Calculated properties

| formula | space group | functional | result |
|---|---|---|---|
| IrRhMg₄Ge₂ | P6̄m2 | r2SCAN meta-GGA | average QTAIM atomic volume of Mg 6.4 Å^3; average QTAIM atomic volume of Rh 33.0 Å^3; average QTAIM atomic volume of Ir 36.0 Å^3; average QTAIM atomic volume of Ge 21.8 Å^3 |
| PtGd₂BaO₅ | P4/mbm | r2SCAN meta-GGA | average QTAIM atomic volume of Ba 22.4 Å^3; average QTAIM atomic volume of Gd 13.8 Å^3; average QTAIM atomic volume of Pt 18.2 Å^3; average QTAIM atomic volume of O 12.3 Å^3 |
| BaMgInGe2 | I-4m2 | r2SCAN meta-GGA | average QTAIM atomic volume of Ba 27.8 Å^3; average QTAIM atomic volume of Mg 7.5 Å^3; average QTAIM atomic volume of In 27.7 Å^3; average QTAIM atomic volume of Ge 32.5 Å^3 |
| V₄Ge₂CN | P3̄m1 | r2SCAN meta-GGA | average QTAIM atomic volume of V 9.1 Å^3; average QTAIM atomic volume of Ge 18.7 Å^3; average QTAIM atomic volume of C 10.8 Å^3; average QTAIM atomic volume of N 10.0 Å^3 |
| AuRh₂Mg₃ | P4/mmm | r2SCAN meta-GGA | average QTAIM atomic volume of Mg 5.3 Å^3; average QTAIM atomic volume of Rh 25.2 Å^3; average QTAIM atomic volume of Au 26.9 Å^3 |
| NpK₂RbBr₆ | P2₁/c | r²SCAN+U | average QTAIM atomic volume of Rb 29.1 Å^3; average QTAIM atomic volume of K 23.7 Å^3; average QTAIM atomic volume of Np 22.1 Å^3; average QTAIM atomic volume of Br 46.3 Å^3 |
| C8H14N4NiO8 | C2/c | r²SCAN+rVV10 | average QTAIM atomic volume of Ni 9.0 Å^3; average QTAIM atomic volume of C 7.4 Å^3; average QTAIM atomic volume of O 15.3 Å^3; average QTAIM atomic volume of N 12.8 Å^3; average QTAIM atomic volume of H 2.7 Å^3 |
| TiK₂OS₂ | C2/c | r2SCAN meta-GGA | average QTAIM atomic volume of K 20.6 Å^3; average QTAIM atomic volume of Ti 9.4 Å^3; average QTAIM atomic volume of O 17.8 Å^3; average QTAIM atomic volume of S 33.8 Å^3 |
| Au₅Pt₅Ca₂ | Pmmm | r2SCAN meta-GGA | average QTAIM atomic volume of Ca 13.9 Å^3; average QTAIM atomic volume of Pt 20.8 Å^3; average QTAIM atomic volume of Au 20.1 Å^3 |
| CuSrSeF | P4/nmm | r2SCAN meta-GGA | average QTAIM atomic volume of Sr 17.0 Å^3; average QTAIM atomic volume of Cu 13.8 Å^3; average QTAIM atomic volume of Se 27.9 Å^3; average QTAIM atomic volume of F 13.9 Å^3 |
| CsVS3 | P-1 | r²SCAN+rVV10 | average QTAIM atomic volume of Cs 36.8 Å^3; average QTAIM atomic volume of V 9.6 Å^3; average QTAIM atomic volume of S 29.3 Å^3 |
| BeK₄As₂ | R3̄m | r²SCAN+rVV10 | average QTAIM atomic volume of K 25.5 Å^3; average QTAIM atomic volume of Be 5.0 Å^3; average QTAIM atomic volume of As 61.1 Å^3 |